Simulation summary

We ran r2SCAN on InPb<sub>4</sub>Bi [Amm2] and found that its shear modulus is 9 GPa and its Young's modulus is 25 GPa. When Cs7Ag3 [P-3m1] is calculated with PBEsol, the density is 2.63 g/cm³, the energy above competing phases is 53 meV/atom and the states at Fermi level is 0.84 per eV per atom. We ran r2SCAN, harmonic on K<sub>7</sub>Na<sub>3</sub>Zn<sub>4</sub>Ge<sub>4</sub>S<sub>17</sub> [P-43m] and found that its lowest optical phonon at Γ (negative if imaginary) by r2SCAN is -29 cm⁻¹, its highest phonon at Γ without the LO shift by r2SCAN is 454 cm⁻¹, its lowest phonon among the waves that double the cell (negative if imaginary) by r2SCAN is -58 cm⁻¹, its most imaginary phonon (negative, or 0 if there is none) by r2SCAN is -58 cm⁻¹ and its top of the phonon spectrum by r2SCAN is 462 cm⁻¹. When Cs<sub>4</sub>MgBi<sub>2</sub> (10-1) [P2<sub>1</sub>/c] is calculated with r2SCAN, the surface energy is 0.2 J/m². We ran r2SCAN+rVV10 on Tm<sub>3</sub>As<sub>2</sub>S<sub>3</sub> (001) [I4/mmm] and found that its surface energy is 0.9 J/m². We ran r2SCAN on the (100) surface of MgBeSi2As4 [I-4] and found that its surface energy is 0.8 J/m². When MgZr<sub>2</sub>N<sub>3</sub> [I4/mmm] is calculated with r2SCAN, the bulk modulus is 232 GPa. We ran r2SCAN+rVV10 on Bi<sub>2</sub>O<sub>3</sub> [C2/c] and found that its calculated least direct gap is 2.52 eV. When Bi2O3 (β, tetragonal, P-421c) is measured, the band gap is 2.58 eV. We ran r2SCAN+U on HgNiO<sub>2</sub> [R-3m] (temperature: 300) (remark: without scattering by spins) and found that its lattice thermal conductivity in its best direction at 300 K by the Boltzmann equation in r2SCAN+U is 29.53 W/(m K), its mean lattice thermal conductivity with one isotope of each element at 300 K by the Boltzmann equation in r2SCAN+U is 21.87 W/(m K), its lattice thermal conductivity along a at 300 K by the Boltzmann equation in r2SCAN+U is 17.27 W/(m K), its lattice thermal conductivity along b at 300 K by the Boltzmann equation in r2SCAN+U is 17.27 W/(m K) and its lattice thermal conductivity along c at 300 K by the Boltzmann equation in r2SCAN+U is 29.53 W/(m K). We ran Meep, on PBEsol on DyLu3Hg4 [Im-3m] (gap: HSE06) and found that its mask's difference in best focus between two pitches is 10.1 nm and its contrast of the mask's dense lines is 93.6 %. We ran r2SCAN on SmAcBe<sub>2</sub>O<sub>5</sub> (20-1) [C2] (remark: 4f levels left out) and found that its ionization potential is 5.1 eV. When MgCoAl<sub>4</sub> [Pmma] (spin-orbit: if heavy) is calculated with r2SCAN, the phonon-limited resistivity at 300 K along the best direction is 8.59 μΩ cm, the ratio of the highest to the lowest resistivity by direction is 2.67, the phonon-limited resistivity at 77 K by Ziman's formula in r2SCAN, with any correction for spin-orbit coupling is 1.49 μΩ cm, the rise of the phonon-limited resistivity with temperature at 300 K in r2SCAN, with any correction for spin-orbit coupling is 0.396 % per K, the Drude lifetime of the electrons at 300 K in r2SCAN, with any correction for spin-orbit coupling is 21.3 fs and the plasma energy in r2SCAN, with any correction for spin-orbit coupling is 3.99 eV.